With r2SCAN+SOC, we obtain for Ag2SiTe3 (Cc) a split-off energy Δso of 0.54 eV, an energy separation of the spin-split valence bands of 25 meV, a linear-in-k valence-band spin-splitting parameter of 0.73 eV Å, a magnitude of the conduction-band spin splitting of 14 meV and a spin-splitting parameter α of the conduction band of 0.61 eV Å. With r2SCAN+rVV10, we obtain for AuCl (gold(I) chloride) (#141) a ΔE(VB1–VB2) of 0.58 eV. Calculations on LiMn₃Se₂S₄ (#164) with r2SCAN+rVV10 yield an electric field gradient Vzz at Li of 0.01 ×10²¹ V/m², an electric field gradient Vzz at Se of -3.12 ×10²¹ V/m² and a selenium electric field gradient (EFG) asymmetry parameter of 0.00. With r2SCAN, we obtain for NbCrMnAl (F-43m) an ε1 at 633 nm of 17 and an imaginary relative permittivity (2nk) at 633 nm of 29. With r2SCAN, we obtain for Ca₆Ag₅Zn (#65) a lightness (L*) of 81, a color coordinate a* of 1, a CIELAB b* of 11 and a chroma in the CIE L*a*b* colour space of 11. With r2SCAN+rVV10, we obtain for AuGaTe₄ (#12) a mass per unit volume of 8.05 g cm⁻³. Calculations on Rb₂VSe₃ (#12) with r2SCAN+rVV10 yield an average partial charge on rubidium by Bader partitioning of 0.82 e, an average partial charge on vanadium by Bader partitioning of 1.37 e and an average partial charge on selenium by Bader partitioning of -1.00 e. Calculations on YbSi₃ (#139) with r2SCAN yield a DOS(EF) of 0.56 per eV per atom.